DFT results

HfCrAl6 (#123), neutral vacancy on the Cr sublattice (VCr), 32-atom simulation cell; PBEsol+DMFT; max. long-lived d moment (PM state): 2.144 μB; largest instantaneous d-electron local moment: 2.743 μB